Calculated properties

Formula; Space group; System; Method; Total energy per atom referenced to zero strain [meV atom⁻¹]; Average in-plane normal stress (+ tensile, − compressive) [GPa]
InSn; P6_3/mmc, #194; biaxially strained by -0.5% in the (11-20) plane; PBE+D3(BJ); 0.197; -0.187